Relaxed structures from a DFT study of Al(CH3) adsorbed on Al/Ru-terminated RuAl(110)

They can include metastable forms and reference structures, such as a clean host or a free molecule. Learned potentials proposed many of the starting structures, and made any amorphous part.

A slab (Al33CH3Ru32), relaxed in rev-vdW-DF2 with the first 32 atoms held:
69
Lattice="10.3674 0 0 -3.4558 9.7744 0 0 0 25" pbc="T T F"
Ru 0.864 1.222 6
Al 3.456 1.222 6
Ru 6.048 1.222 6
Al 8.639 1.222 6
Al 0 3.665 6
Ru 2.592 3.665 6
Al 5.184 3.665 6
Ru 7.776 3.665 6
Ru -0.864 6.109 6
Al 1.728 6.109 6
Ru 4.32 6.109 6
Al 6.912 6.109 6
Al -1.728 8.553 6
Ru 0.864 8.553 6
Al 3.456 8.553 6
Ru 6.048 8.553 6
Al 0 0 8.116
Ru 2.592 0 8.116
Al 5.184 0 8.116
Ru 7.776 0 8.116
Ru -0.864 2.444 8.116
Al 1.728 2.444 8.116
Ru 4.32 2.444 8.116
Al 6.912 2.444 8.116
Al -1.728 4.887 8.116
Ru 0.864 4.887 8.116
Al 3.456 4.887 8.116
Ru 6.048 4.887 8.116
Ru -2.592 7.331 8.116
Al 0 7.331 8.116
Ru 2.592 7.331 8.116
Al 5.184 7.331 8.116
Ru 0.864 1.222 10.21
Al 3.456 1.222 10.22
Ru 6.047 1.222 10.21
Al 8.639 1.222 10.217
Al -0.006 3.658 10.179
Ru 2.597 3.664 10.215
Al 5.189 3.662 10.207
Ru 7.775 3.666 10.21
Ru -0.867 6.113 10.215
Ru 4.322 6.105 10.215
Al 6.911 6.109 10.22
Al -1.734 8.557 10.207
Ru 0.859 8.554 10.215
Al 3.461 8.561 10.178
Ru 6.048 8.552 10.21
Al 1.728 6.109 10.254
Al 10.331 0.025 12.343
Al 6.947 2.418 12.343
Ru -0.837 2.483 12.297
Ru 4.342 2.461 12.303
Ru 0.816 4.82 12.348
Al 3.434 4.903 12.311
Ru 6.039 4.86 12.303
Al 0.022 7.316 12.311
Ru -2.583 7.358 12.303
Ru 2.64 7.399 12.347
Ru 4.292 9.735 12.297
Ru -0.886 9.757 12.303
Al 5.15 0.024 12.352
Al 1.761 2.42 12.352
Al 8.606 4.91 12.352
Al 5.217 7.308 12.352
Al 1.73 6.109 14.244
C 1.734 6.115 16.206
H 1.251 5.21 16.604
H 2.766 6.158 16.587
H 1.193 6.995 16.585

A slab (Al33CH3Ru32), relaxed in rev-vdW-DF2 with the first 32 atoms held:
69
Lattice="10.3674 0 0 -3.4558 9.7744 0 0 0 25" pbc="T T F"
Ru 0.864 1.222 6
Al 3.456 1.222 6
Ru 6.048 1.222 6
Al 8.639 1.222 6
Al 0 3.665 6
Ru 2.592 3.665 6
Al 5.184 3.665 6
Ru 7.776 3.665 6
Ru -0.864 6.109 6
Al 1.728 6.109 6
Ru 4.32 6.109 6
Al 6.912 6.109 6
Al -1.728 8.553 6
Ru 0.864 8.553 6
Al 3.456 8.553 6
Ru 6.048 8.553 6
Al 0 0 8.116
Ru 2.592 0 8.116
Al 5.184 0 8.116
Ru 7.776 0 8.116
Ru -0.864 2.444 8.116
Al 1.728 2.444 8.116
Ru 4.32 2.444 8.116
Al 6.912 2.444 8.116
Al -1.728 4.887 8.116
Ru 0.864 4.887 8.116
Al 3.456 4.887 8.116
Ru 6.048 4.887 8.116
Ru -2.592 7.331 8.116
Al 0 7.331 8.116
Ru 2.592 7.331 8.116
Al 5.184 7.331 8.116
Ru 0.861 1.226 10.215
Ru 6.051 1.218 10.215
Al 8.64 1.222 10.22
Al -0.006 3.67 10.207
Ru 2.587 3.667 10.215
Al 5.189 3.673 10.179
Ru 7.776 3.665 10.21
Ru -0.863 6.109 10.21
Al 1.728 6.109 10.22
Ru 4.319 6.109 10.21
Al 6.912 6.109 10.217
Al -1.733 8.545 10.179
Al 3.462 8.549 10.207
Ru 0.869 8.551 10.215
Ru 6.047 8.553 10.21
Al 3.456 1.222 10.254
Al 5.162 0.015 12.311
Al 1.75 2.429 12.311
Ru -0.855 2.471 12.303
Ru 4.368 2.511 12.347
Ru 6.021 4.848 12.297
Ru 0.842 4.87 12.303
Al 8.604 4.913 12.343
Ru 2.615 7.348 12.303
Al 5.22 7.306 12.343
Ru -2.564 7.37 12.297
Ru -0.912 9.706 12.347
Ru 4.311 9.748 12.303
Al 10.334 0.023 12.352
Al 6.945 2.421 12.352
Al 3.423 4.911 12.352
Al 0.034 7.307 12.352
Al 3.456 1.223 14.244
C 3.449 1.219 16.206
H 3.866 0.275 16.586
H 2.419 1.313 16.583
H 4.045 2.052 16.606
